DFT results

| Crystal | Case | Theory | Remark | Result |
|---|---|---|---|---|
| the reaction CoCp(CO)2(g) + 2 SiH3CH3(g) → CoSi2(s) + 7/2 C2H2(g) + 2 CO(g) + 5 H2(g) | - | ωB97M-V with measured sublimation enthalpies and rev-vdW-DF2's formation energy of the solid | this method missed its lab check | 298 K reaction enthalpy 6.67 eV |
| vapor-phase conversion of Ir(acac)(CO)$_2$ into IrH(SiHCl$_2$)(acac)(CO)$_2$ by oxidative addition of SiH$_2$Cl$_2$ | acac: acetylacetonate | ωB97M-V//ωB97X-D3(BJ) | this method missed its lab check on activation energies | enthalpy of activation at 298 K (singlet pathway, from separated reactants) 46.4 kJ mol⁻¹ |
| MoF$_6$(g) + 6 Zn(C$_2$H$_5$)$_2$(g) → Mo(s) + 6 Zn(C$_2$H$_5$)F(g) + 6 C$_2$H$_4$(g) + 3 H$_2$(g) | - | RPBE//rev-vdW-DF2 | this method missed its lab check, putting depositions too far uphill | reaction energy (electronic) 3.03 eV; ΔG at 200 °C with each gas at 1 bar -3.19 eV; ΔG at 300 °C with each gas at 1 bar -4.30 eV; ΔG at 400 °C with each gas at 1 bar -5.41 eV |
| gas-phase dissociative ionization e⁻ + ZnMe(dmp) → Zn(dmp) + CH3⁺ + 2 e⁻ | dmp: 3-dimethylaminopropyl | r2SCAN-D4//ωB97X-D3(BJ) | not checked against measurements | thermodynamic threshold energy at 0 K 13.10 eV |